Calculated properties

Q: What does r²SCAN give for an Re atom occupying an Nb site in amorphous NbN (averaged over sites) (remark: not checked against measurements; a learned potential made the glass; sites were chosen for an easy hop of the host's atom)?
A: The energy gained on bringing a Nb vacancy from far away to a neighbouring site is -0.08 eV, the migration barrier into a neighboring Nb vacancy is 1.56 eV and the activation energy of the vacancy hop relative to that of Nb itself (difference in barriers minus vacancy binding) is 0.22 eV.